Simulation summary

HNMe2 adsorbed on Ir(111), with a quarter layer of O in fcc hollows (2×2), non-dissociative adsorption, θ = 0.98 nm⁻² / r2SCAN+rVV10 / shortest bond from adsorbate N to surface Ir 2.20 Å / largest change in C-N bond length on adsorption 0.032 Å